Simulation summary

Task: estimate the B3LYP-D4/C-PCM result for the third transition state in the aqueous cleavage of the Si-Ge bond of Si(OSiH3)(GeH3)2-GeH3 (a cluster model of SiGe under its native oxide) by HF2⁻ (3 further explicit waters, etchant at 1 mol/L, associative path; at this point: Si-F forms and H transfer).
Answer: Si-Ge distance (bond to the leaving group) 6.610 Å, magnitude of the imaginary frequency 82 cm-1, Si-F distance (forming bond) 2.344 Å and angle between the forming bond and the bond to the leaving group 42 degrees

Task: estimate the B3LYP-D4/C-PCM result for the third transition state in the aqueous cleavage of the Si-Ge bond of Si(OH)3-GeH3 (a cluster model of SiGe) by HF (3 further explicit waters, etchant at 1 mol/L, associative path; at this point: H transfer).
Answer: Si-Ge distance (bond to the leaving group) 4.267 Å and magnitude of the imaginary frequency 534 cm-1